First-principles data

beta-Si3N4 (space group P6_3/m, #176), carbon-vacancy pair (CN–VN), charge +1, spin 1/2, on the N site with 3 Si at a mean 1.74 Å and the N site with 3 Si at a mean 1.74 Å, about C1 symmetry, nucleus: N with 3 Si at 1.72 to 1.74 Å, 2.8 Å from the atom with the most spin / DD-PBE0 on HSE06 geometries (remark: this charge is never the stable one) / isotropic ¹⁴N hfcc: 6.66 MHz / dipolar hyperfine coupling T of ¹⁴N (A∥ = A_iso + 2T): 1.45 MHz / e²Qq/h (¹⁴N): -2.13 MHz / site spin magnetisation (Voronoi-cell integration): 0.026 electrons